Formula; Symmetry; Method; Cell volume per atom [A^3/atom]
Mo₃Ta₅; P4/mmm, #123; PBEsol; 16.6